* HPN2 in P212121, (1 0 0) facet, 9.3 Å thick layer: HISS electron affinity 3.08 eV
* NbHf5B4 in P4/m: DFT (PBEsol) formation energy -0.54 eV/atom